Task: estimate the PBEsol result for Al2GeSe [Pmmm, No. 47].
Answer: density of states within about 0.4 eV of the Fermi level 0.266 states/eV per atom

Task: estimate the r2SCAN+SOC result for TaRu3 [R-3m, No. 166].
Answer: density of states within about 0.4 eV of the Fermi level 1.050 states/eV per atom

Q: What does HSE06 give for a neutral Al vacancy (8-fold site) in RhPt4Al5 [P4/m] (30-atom cell)?
A: The density of states within about 0.4 eV of the Fermi level is 0.338 states/eV per atom.

Task: estimate the r2SCAN+SOC result for substitutional Ba on the Sr site in Sr3Pt4Zn4 [I-43m, No. 217] (16.7% Ba-doped).
Answer: density of states within about 0.4 eV of the Fermi level 0.355 states/eV per atom